Computed values

formula, symmetry, method, remark, elastic tensor component C44 [GPa], Poisson's ratio from the Hill-averaged bulk and shear moduli, polycrystalline longitudinal sound velocity [km s⁻¹], transverse sound velocity vt of the polycrystalline aggregate [km s⁻¹], Debye temperature ΘD from the average sound velocity [K], lab value
Fe, Fm-3m, LDA, doubtful, 277.3, 0.258, 7.950, 4.542, 706.4, "Fe (Im-3m): longitudinal speed of sound 5950 m/s (polycrystal, electrolytic), transverse speed of sound 3230 m/s, or 3.23 km/s (from measured elastic properties); Fe (α, Im-3m): Poisson's ratio 0.28 (293 K), Debye temperature 460 K (calorimetric, specific heat)"